First-principles data

surface reaction CH2NH* → CHNH* + H* over η2-CuAl(001) (Al/Cu termination, b < c < a setting)
functional: RPBE//rev-vdW-DF2
remark: not checked against measurements
reaction energy with each species adsorbed separately: 0.41 eV